Calculated properties

K3VO4 (Pnma), no spin by r2SCAN => E_form -2.38 eV per atom
CsRbPtGe (Ama2) by r2SCAN+rVV10 => E_form -0.24 eV per atom